pristine (100) surface of TiN, reaction Mo(CO)6 → Mo(CO)5* + CO* at a full inhibitor layer of butanethiol (bound by BuSH → C4H9S* + ½ H2; 5.6 per nm²), 10 Pa gas pressure, 1.78 nm² cell by transition-state theory on r2SCAN+rVV10 (remark: not checked against measurements; from a constrained structure, not a true saddle; its electronic state is in doubt; the final products' energy is unknown; the reference layer relaxed to a lower form; with estimated vibrations) -> log10 of the net rate per site in s⁻¹ at 150 °C, for this reaction in the absence of competing ones -58.8, log10 of the net rate per site in s⁻¹ at 250 °C, for this reaction in the absence of competing ones -48.0, log10 of the net rate per site in s⁻¹ at 350 °C, for this reaction in the absence of competing ones -40.5